Computed values

harmonic transition-state theory on rev-vdW-DF2 gives H2* → 2 H* on the (110) facet of Al3Ta, Al-terminated and precovered with 10.0 C per nm² (periodic surface cell of 1.4 square nanometres) (remark: this method missed its lab check on clean surfaces' barriers; the surface itself rearranges; the layer rearranges into a lower form than its reference; counts from the reactant's rearranged layer; may include a further rebuilding of the surface; a lower path may have been missed) a log10 of the forward rate coefficient in s⁻¹ at 200 °C of 6.2, a log10 of the forward rate coefficient in s⁻¹ at 300 °C of 6.8 and a log10 of the forward rate coefficient in s⁻¹ at 400 °C of 7.1.
harmonic transition-state theory on RPBE//rev-vdW-DF2 gives Si2H6(ads) → SiH3SiH2(ads) + H(ads) on Rh(111) with 1.3 nm⁻² of preadsorbed hexafluoroacetylacetonate (1.57 nm² cell, hfac: hexafluoroacetylacetonate) (remark: it may split as it lands; no saddle was found on the path; further bonds break past the saddle; the reactant is unbound in this method, so this means little) a log10 of the forward rate coefficient in s⁻¹ at 200 °C of 13.0, a log10 of the forward rate coefficient in s⁻¹ at 300 °C of 13.1 and a log10 of the forward rate coefficient in s⁻¹ at 400 °C of 13.1.
harmonic transition-state theory on rev-vdW-DF2 gives the reaction CCHCHCO* → CCHCHC* + O* on Pt(111) (remark: this method missed its lab check on barriers) a log10 of the forward rate coefficient in s⁻¹ at 200 °C of -12.9, a log10 of the forward rate coefficient in s⁻¹ at 300 °C of -8.5, a log10 of the forward rate coefficient in s⁻¹ at 400 °C of -5.4 and a log10 of the reverse rate coefficient in s⁻¹ per surface site at 300 °C, for unit coverages of the reacting species of -0.8.
harmonic transition-state theory on rev-vdW-DF2 gives Ir(CH2CHCH2)3* dissociation to Ir(CH2CHCH2)2(CH2CHCH)* + H* on CO/Ir(111) with 5.6 CO species/nm² (periodic surface cell of 1.61 square nanometres) (remark: this method missed its lab check on clean surfaces' barriers; the barrier may be too high, as the path starts above the reactants' lowest state; may be too fast, as any rise to the separated fragments isn't counted) a log10 of the forward rate coefficient in s⁻¹ at 200 °C of 6.2, a log10 of the forward rate coefficient in s⁻¹ at 300 °C of 7.4 and a log10 of the forward rate coefficient in s⁻¹ at 400 °C of 8.2.
harmonic transition-state theory on rev-vdW-DF2 gives the reaction CH3CCHC(CH2)O* → CH2C(O)CHC* + CH3* on Al-terminated Ni2Al3(10-11) (remark: this method missed its lab check on barriers) a log10 of the forward rate coefficient in s⁻¹ at 200 °C of 3.4, a log10 of the forward rate coefficient in s⁻¹ at 300 °C of 5.2, a log10 of the forward rate coefficient in s⁻¹ at 400 °C of 6.4 and a log10 of the reverse rate coefficient in s⁻¹ per surface site at 300 °C, for unit coverages of the reacting species of -3.5.
harmonic transition-state theory on optB88-vdW//rev-vdW-DF2 gives the O-transfer step from adsorbed CH3N(CH3)CH2CH(O)N(CH3)CH3 to the Co(0001) surface, CH3N(CH3)CH2CH(O)N(CH3)CH3* → CH3N(CH3)CH2CHN(CH3)CH3* + O* (remark: the same calculation in rev-vdW-DF2 missed its lab check on barriers) a log10 of the forward rate coefficient in s⁻¹ at 200 °C of 7.7, a log10 of the forward rate coefficient in s⁻¹ at 300 °C of 8.7, a log10 of the forward rate coefficient in s⁻¹ at 400 °C of 9.4 and a log10 of the reverse rate coefficient in s⁻¹ per surface site at 300 °C, for unit coverages of the reacting species of 6.9.
harmonic transition-state theory on RPBE//rev-vdW-DF2 predicts that Hf(NH2)F4(a) → HfF4(a) + NH2(a), HfN(100), Hf/N termination has a log10 of the forward rate coefficient in s⁻¹ at 200 °C of -1.8, a log10 of the forward rate coefficient in s⁻¹ at 300 °C of 0.8, a log10 of the forward rate coefficient in s⁻¹ at 400 °C of 2.6 and a log10 of the reverse rate coefficient in s⁻¹ per surface site at 300 °C, for unit coverages of the reacting species of 9.9.
harmonic transition-state theory on optB88-vdW//rev-vdW-DF2 gives the reaction Mo(N(CH3)2)4* → Mo(N(CH3)2)3* + N(CH3)2* on Si-terminated tetragonal MoSi2(112) precovered with 4.8 I per nm² (periodic surface cell of 1.65 square nanometres) (remark: the same calculation in rev-vdW-DF2 missed its lab check on clean surfaces' barriers; includes a transfer of charge that depends on the cell, and is probably overstated; the surface itself rearranges; the layer rearranges into a higher form than its reference, and a lower one may exist; only an estimate, as no saddle converged; may be too fast, as any rise to the separated fragments isn't counted) a log10 of the forward rate coefficient in s⁻¹ at 200 °C of -4.2, a log10 of the forward rate coefficient in s⁻¹ at 300 °C of -1.7 and a log10 of the forward rate coefficient in s⁻¹ at 400 °C of 0.1.
harmonic transition-state theory on RPBE//rev-vdW-DF2 gives the reaction CH3CH2CH* → CH3CH2C* + H* on Al-terminated D023-ZrAl3(110) a log10 of the forward rate coefficient in s⁻¹ at 200 °C of 0.4, a log10 of the forward rate coefficient in s⁻¹ at 300 °C of 2.7, a log10 of the forward rate coefficient in s⁻¹ at 400 °C of 4.2 and a log10 of the reverse rate coefficient in s⁻¹ per surface site at 300 °C, for unit coverages of the reacting species of 7.5.
harmonic transition-state theory on rev-vdW-DF2 predicts that WOF4* → WF4* + O* over Si-terminated tetragonal WSi2(112) in the presence of 3.2 N(CH3)2 per nm² (periodic surface cell of 1.24 square nanometres) (remark: this method missed its lab check on clean surfaces' barriers; the barrier may be too high, as the path starts above the reactants' lowest state; the surface itself rearranges; a lower path, on which other bonds change too, may exist; only an estimate, as no saddle converged; may be too fast, as any rise to the separated fragments isn't counted; further bonds break past the saddle) has a log10 of the forward rate coefficient in s⁻¹ at 200 °C of 1.8, a log10 of the forward rate coefficient in s⁻¹ at 300 °C of 3.3 and a log10 of the forward rate coefficient in s⁻¹ at 400 °C of 4.5.
harmonic transition-state theory on rev-vdW-DF2 predicts that the reaction Mo((CH3)3CN)2(N(CH3)2)2* → Mo(CH3C(CH2)(CH3)N)((CH3)3CN)(N(CH3)2)2* + H* on Mo(321) precovered with 3.0 N(CH3)2 per nm² (periodic surface cell of 1.67 square nanometres) (remark: this method missed its lab check on clean surfaces' barriers; the program warned about an electronic state; an adsorbed state may be short-lived; may be too fast, as any rise to the separated fragments isn't counted) has a log10 of the forward rate coefficient in s⁻¹ at 200 °C of 1.8, a log10 of the forward rate coefficient in s⁻¹ at 300 °C of 2.5 and a log10 of the forward rate coefficient in s⁻¹ at 400 °C of 3.0.
harmonic transition-state theory on optB88-vdW//rev-vdW-DF2 predicts that CO dissociation (CO* → C* + O*) on Ru(0001) with atomic fluorine preadsorbed at 11.8 nm⁻² (periodic surface cell of 1.02 square nanometres) (remark: the same calculation in rev-vdW-DF2 missed its lab check on clean surfaces' barriers; the barrier may be far too high, as the path may not begin at the reactant's lowest pose) has a log10 of the forward rate coefficient in s⁻¹ at 200 °C of -27.7, a log10 of the forward rate coefficient in s⁻¹ at 300 °C of -20.8, a log10 of the forward rate coefficient in s⁻¹ at 400 °C of -15.9, a log10 of the reverse rate coefficient in s⁻¹ per surface site at 300 °C, for unit coverages of the reacting species of -3.2 and a common logarithm of the reaction probability per surface collision from the gas phase at 300 °C, layer blocking not included of -24.8.